Simulation summary

We ran scalar-relativistic ωB97M-V on an isolated neutral Ne–Mg atom pair (lowest-energy electronic solution found, vs. two non-interacting atoms) (remark: not checked against measurements) and found that its interaction energy (0.1 Å apart) is 9083.4 eV, its interaction energy (0.125 Å apart) is 6379.9 eV, its interaction energy (0.15 Å apart) is 4720.1 eV, its interaction energy (0.2 Å apart) is 2852.3 eV, its interaction energy (0.25 Å apart) is 1841.3 eV and its interaction energy (0.3 Å apart) is 1226.8 eV. We ran scalar-relativistic PBE0 on an isolated neutral He–Xe atom pair (lowest-energy electronic solution found, vs. two non-interacting atoms) (remark: the same calculation in r2SCAN missed its lab check on noble gases' repulsion below 80 eV) and found that its interaction energy (0.35 Å apart) is 659.6 eV, its interaction energy (0.4 Å apart) is 479.3 eV, its interaction energy (0.45 Å apart) is 360.4 eV, its interaction energy (0.5 Å apart) is 277.8 eV, its interaction energy (0.6 Å apart) is 170.9 eV and its interaction energy (0.7 Å apart) is 107.8 eV. When an isolated neutral Ca–Pt atom pair (lowest-energy electronic solution found, vs. two non-interacting atoms) is calculated with scalar-relativistic MP2 (remark: not checked against measurements; lacks spin-orbit coupling, which matters here), the interaction energy (1 Å apart) is 144.7 eV, the interaction energy (1.1 Å apart) is 89.77 eV, the interaction energy (1.2 Å apart) is 55.43 eV, the interaction energy (1.3 Å apart) is 33.50 eV, the interaction energy (1.4 Å apart) is 19.42 eV and the interaction energy (1.5 Å apart) is 10.42 eV. We ran scalar-relativistic ωB97M-V on an isolated neutral Mo–Au atom pair (lowest-energy electronic solution found, vs. two non-interacting atoms) (remark: not checked against measurements) and found that its interaction energy (1.4 Å apart) is 42.23 eV, its interaction energy (1.5 Å apart) is 27.45 eV, its interaction energy (1.6 Å apart) is 17.67 eV, its interaction energy (1.8 Å apart) is 6.446 eV, its interaction energy (2 Å apart) is 1.358 eV and its interaction energy (2.2 Å apart) is -0.886 eV. We ran scalar-relativistic r2SCAN on an isolated neutral Zn–Sb atom pair (lowest-energy electronic solution found, vs. two non-interacting atoms) (remark: not checked against measurements) and found that its interaction energy (0.7 Å apart) is 716.7 eV, its interaction energy (0.8 Å apart) is 441.2 eV, its interaction energy (0.9 Å apart) is 273.2 eV, its interaction energy (1 Å apart) is 168.0 eV, its interaction energy (1.1 Å apart) is 104.6 eV and its interaction energy (1.2 Å apart) is 66.30 eV. When an isolated pair of neutral P and Bi atoms (lowest electronic state found, relative to the separate atoms) is calculated with scalar-relativistic LDA (remark: not checked against measurements), the interaction energy (0.3 Å apart) is 7367.7 eV, the interaction energy (0.35 Å apart) is 4984.1 eV, the interaction energy (0.4 Å apart) is 3480.6 eV, the interaction energy (0.45 Å apart) is 2485.8 eV, the interaction energy (0.5 Å apart) is 1816.9 eV and the interaction energy (0.6 Å apart) is 1036.1 eV. When an isolated neutral Rb–Ir atom pair (lowest-energy electronic solution found, vs. two non-interacting atoms) is calculated with scalar-relativistic CCSD(T) (remark: not checked against measurements; lacks spin-orbit coupling, which matters here), the interaction energy (1.1 Å apart) is 143.1 eV, the interaction energy (1.2 Å apart) is 89.82 eV, the interaction energy (1.3 Å apart) is 56.48 eV, the interaction energy (1.4 Å apart) is 35.25 eV, the interaction energy (1.5 Å apart) is 21.63 eV and the interaction energy (1.6 Å apart) is 12.92 eV. We ran scalar-relativistic ωB97M-V on an isolated neutral Na–Ca atom pair (lowest-energy electronic solution found, vs. two non-interacting atoms) (remark: not checked against measurements) and found that its interaction energy (0.125 Å apart) is 11010.6 eV, its interaction energy (0.15 Å apart) is 8048.3 eV, its interaction energy (0.2 Å apart) is 4656.0 eV, its interaction energy (0.25 Å apart) is 2918.4 eV, its interaction energy (0.3 Å apart) is 1961.9 eV and its interaction energy (0.35 Å apart) is 1400.7 eV. We ran scalar-relativistic Hartree-Fock on an isolated neutral He–Lu atom pair (lowest-energy electronic solution found, vs. two non-interacting atoms) (remark: not checked against measurements) and found that its interaction energy (0.8 Å apart) is 53.63 eV, its interaction energy (0.9 Å apart) is 35.81 eV, its interaction energy (1 Å apart) is 24.31 eV, its interaction energy (1.1 Å apart) is 16.53 eV, its interaction energy (1.2 Å apart) is 11.20 eV and its interaction energy (1.3 Å apart) is 7.550 eV. When an isolated neutral Ir–Pt atom pair (lowest-energy electronic solution found, vs. two non-interacting atoms) is calculated with scalar-relativistic MP2 (remark: not checked against measurements), the interaction energy (0.45 Å apart) is 7867.5 eV, the interaction energy (0.5 Å apart) is 5478.7 eV and the interaction energy (1 Å apart) is 318.2 eV. We ran scalar-relativistic Hartree-Fock on an isolated pair of neutral Kr and Au atoms (lowest electronic state found, relative to the separate atoms) (remark: not checked against measurements) and found that its interaction energy (1.4 Å apart) is 43.59 eV, its interaction energy (1.5 Å apart) is 29.11 eV, its interaction energy (1.6 Å apart) is 19.52 eV, its interaction energy (1.8 Å apart) is 8.923 eV, its interaction energy (2 Å apart) is 4.262 eV and its interaction energy (2.2 Å apart) is 2.196 eV. When an isolated neutral In–Bi atom pair (lowest-energy electronic solution found, vs. two non-interacting atoms) is calculated with scalar-relativistic CCSD(T) (remark: not checked against measurements), the interaction energy (0.9 Å apart) is 565.4 eV, the interaction energy (1 Å apart) is 360.0 eV and the interaction energy (1.1 Å apart) is 229.7 eV.